At the r²SCAN level, Ti2CrSi6 (P222_1) (no spin) shows an E_form of -0.39 eV atom⁻¹.
At the HSEsol level, PdPt3S4 (Cmmm) shows a cell volume per atom of 18.2 A^3/atom.
At the HSEsol level, CsSb (P3_121) shows a net magnetic moment μ of 0.00 μB per atom.
At the r²SCAN level, ZrTiSi2 (Pmc2_1) shows an E_form of -0.84 eV atom⁻¹.
According to r2SCAN+rVV10, Ba(PF6)2 (P-42_1m) has an E_form of -3.18 eV atom⁻¹.
According to r²SCAN, Eu6Sn2NCl (Fm-3m) has a calculated E_g of 0.00 eV.
According to G₀W₀@r2SCAN, Sr2SnTe3 (Imm2) (start: r²SCAN) has a minimum direct gap from r²SCAN-based G₀W₀ of 1.41 eV and a r2SCAN-based G0W0 direct–fundamental gap difference of 0.00 eV.
At the HSE level, ReF4 (Cmce) shows a calculated E_g of 3.05 eV.